Calculated properties

According to LAK on r2SCAN geometries, an In atom (bonded to 5 O; 2.95 Å from the defect) at an O vacancy holding one H (charge -1; as H on metal; the missing O was bonded to 1 In, 1 Ga and 2 Zn; nearest metals Ga at 1.7 Å, Zn at 1.9 Å, Zn at 1.9 Å, In at 2.6 Å and Ga at 3.2 Å) in amorphous In-Ga-Zn oxide (In:Ga:Zn = 4:2:3) (remark: such values missed their lab check, which had only other elements; a learned potential made the glass; metals trap two of the electrons, and in HSE06 such forms are almost never as stable as charge +1) has a C_Q(¹¹⁵In) of 203 MHz.
According to r2SCAN, an In atom (bonded to 6 O; 3.95 Å from the defect) at an O vacancy holding one H (charge -1; as H on metal; the missing O was bonded to 4 In; nearest metals In at 1.5 Å, In at 2.1 Å, In at 2.2 Å, In at 2.5 Å and Zn at 3.7 Å) in a-InGaZnO (In:Ga:Zn = 5:1:6) (remark: such values missed their lab check, which had only other elements; a learned potential made the glass; it may ionize in a larger cell; metals trap two of the electrons, and in HSE06 such forms are almost never as stable as charge +1) has a C_Q(¹¹⁵In) of 168 MHz and a quadrupolar asymmetry parameter ηQ of 0.55.
According to HSE06 on r2SCAN geometries, an In atom (bonded to 4 O; 3.25 Å from the defect) at an O vacancy holding one H (charge -1; as H on metal; the missing O was bonded to 3 In and 1 Ga; nearest metals In at 1.9 Å, Ga at 2.1 Å, In at 2.1 Å, In at 2.6 Å and In at 3.3 Å) in amorphous In-Ga-O with In:Ga = 2:1 (remark: such values missed their lab check, which had only other elements; a learned potential made the glass; the structure isn't a minimum in HSE06; it may ionize in a larger cell; metals trap two of the electrons, and in HSE06 such forms are almost never as stable as charge +1) has a C_Q(¹¹⁵In) of 118 MHz.
At the HSE06 on r2SCAN geometries level, an In atom (with a share of the trapped electrons; neighbours O at 2.08, 2.15, 2.37 and 2.37 Å; nearest metal In at 2.86 Å; 4.79 Å from the defect) at interstitial H (charge -1; as a hydroxyl; nearest metals Ga at 2.5 Å, Ga at 2.5 Å, Ga at 2.5 Å, Ga at 2.6 Å and In at 2.8 Å) in amorphous In-Ga-O with In:Ga = 1:2 (remark: such values missed their lab check, which had only other elements; a learned potential made the glass; metals trap two of the electrons, and in HSE06 such forms are almost never as stable as charge +1; includes a lasting rearrangement of the glass) shows a C_Q(¹¹⁵In) of -364 MHz and a quadrupolar asymmetry parameter ηQ of 0.39.